We ran r2SCAN on a neutral Pd-on-Se antisite in PdSe [R3m] (30-atom cell) and found that its electronic density of states near the Fermi level (within about 0.4 eV) is 0.502 states/eV per atom.
When orthorhombic tungsten diphosphide is calculated with HSE12s, the electronic density of states near the Fermi level (within about 0.4 eV) is 0.129 states/eV per atom.
When Hf3In [P6_3/mmc, hexagonal] is calculated with WC, the electronic density of states near the Fermi level (within about 0.4 eV) is 0.886 states/eV per atom.
When a neutral calcium vacancy (11-fold site) in Ca3Mg2Ga4 [C2/m, monoclinic] (27 atoms/cell) is calculated with HSE06, the electronic density of states near the Fermi level (within about 0.4 eV) is 0.354 states/eV per atom.